Calculated properties

Formula; Symmetry; Case; Method; Formation energy [eV/atom]
tetragonal BaS2; #139; -; r2SCAN; -1.61
hexagonal KMnP; #194; -; r2SCAN; -0.48
tetragonal BiCoMn2O6; #86; -; r2SCAN+U+rVV10; -1.65
hexagonal As2Mn4Pb; #194; -; SCAN; -0.15
Nb2SiO7; Cmcm; no spin; r2SCAN+rVV10; -2.88
monoclinic As5Rh3W; #12; -; r2SCAN+rVV10; -0.41
tetragonal GaGeMn2Th; #107; -; r2SCAN; -0.52
trigonal Fe3Li2Na3O15Ti2Zr2; #150; -; HSE06; -2.49